We ran r2SCAN+rVV10 on a shorted capacitor of polar (Pca21) Hf0.5Zr0.5O2 (001) between W(110) electrodes (8 cation planes thick, ordered alloy, bcc W strained to fit the film, abrupt single-domain model, polarization counted from cubic fluorite, with Ta in place of the metal of the electrode's first plane at its top interface, polarized away from the top interface, at the interface that the polarization points toward) (remark: not checked against measurements) and found that its area-normalised count of contacts from film oxygen to electrode tungsten is 8.8 per nm², its minimum distance between O in the film and W in the electrode is 2.03 angstrom, its mean separation of film O and electrode W atoms in contact across the interface is 2.10 angstrom, its area-normalised count of contacts from film zirconium to electrode tungsten is 15.1 per nm², its minimum distance between Zr in the film and W in the electrode is 2.81 angstrom and its mean separation of film Zr and electrode W atoms in contact across the interface is 3.25 angstrom.

We ran r2SCAN+rVV10 on a short-circuited W(110)/ZrO2(001)/W(110) capacitor with a polar Pca2_1 film (10 cation planes thick, bcc W strained to fit the film, abrupt single-domain model, polarization counted from cubic fluorite, at the interface that the polarization points away from) (remark: not checked against measurements) and found that its area-normalised count of contacts from film oxygen to electrode tungsten is 17.5 per nm², its minimum distance between O in the film and W in the electrode is 2.04 angstrom, its mean separation of film O and electrode W atoms in contact across the interface is 2.16 angstrom, its area-normalised count of contacts from film zirconium to electrode tungsten is 28.8 per nm², its minimum distance between Zr in the film and W in the electrode is 2.98 angstrom and its mean separation of film Zr and electrode W atoms in contact across the interface is 3.46 angstrom.